Simulation summary

Compound, Symmetry, Theory, Reflectance at 450 nm [%], Reflectance at 550 nm [%], Reflectance at 633 nm [%], Reflectance at 650 nm [%]
Mo₅NiIr₄, P4/mmm, r2SCAN, 64, 61, 64, 65